Computed values

## tetragonal LaRh2P2 (P4/nmm, no. 129)
rev-vdW-DF2 results
density of states N(E) averaged over approximately EF ± 0.4 eV: 0.523 states/eV per atom

## trigonal Mg4Pd2Ag3 (P-3m1, no. 164)
rev-vdW-DF2 results
density of states N(E) averaged over approximately EF ± 0.4 eV: 0.338 states/eV per atom

## monoclinic LaPdGa2Si (C2, no. 5), point defect Ni_Si, substituted fraction x = 1/5
DFT (PBEsol) results
density of states N(E) averaged over approximately EF ± 0.4 eV: 0.407 states/eV per atom

## Y3RhPd2In2Sn (Cm)
HSE06 hybrid DFT results
density of states N(E) averaged over approximately EF ± 0.4 eV: 0.518 states/eV per atom

## tetragonal MoIrCo2 (P4/mmm, no. 123)
r2SCAN meta-GGA results
density of states N(E) averaged over approximately EF ± 0.4 eV: 0.771 states/eV per atom
spin polarization near the Fermi level: 9.05 %
maximum site-projected spin moment: 0.898 Bohr magnetons

## orthorhombic TaW5Mo (Fmm2, no. 42), W-site vanadium (site 1 of 5), with 5% vanadium
r2SCAN+SOC results
density of states N(E) averaged over approximately EF ± 0.4 eV: 0.421 states/eV per atom

## Sr4Cu4Sc3AlN4 (I4mm)
r2SCAN meta-GGA results
density of states N(E) averaged over approximately EF ± 0.4 eV: 0.272 states/eV per atom
formation energy referenced to the P4/nmm phases of SrCuAlN and SrCuScN: -4.071 meV/atom

## Co3CuAl2 (P4mm), neutral Al vacancy (next to 4 Al, 9 Co and 1 Cu), 24-atom cell
AM05 results
density of states N(E) averaged over approximately EF ± 0.4 eV: 0.943 states/eV per atom
spin polarization near the Fermi level: -48.21 %
M_tot per cell: 12.69 Bohr magnetons
maximum site-projected spin moment: 1.407 Bohr magnetons

## rhombohedral TiNbC (R3m, no. 160), point defect Si_C (site 2 of 2), substituted fraction x = 1/8
r2SCAN+SOC results
density of states N(E) averaged over approximately EF ± 0.4 eV: 0.613 states/eV per atom

## tetragonal Sr2Mg5In3 (P-4m2, no. 115), point defect In_Mg⁰ (site 4 of 4), 30 atoms/cell
r2SCAN meta-GGA results
density of states N(E) averaged over approximately EF ± 0.4 eV: 0.420 states/eV per atom

## Ti4W4C5 (R3m)
vdW-DF2 results
density of states N(E) averaged over approximately EF ± 0.4 eV: 0.533 states/eV per atom

## Ta11W (Cmmm)
HSE06 hybrid DFT results
density of states N(E) averaged over approximately EF ± 0.4 eV: 0.986 states/eV per atom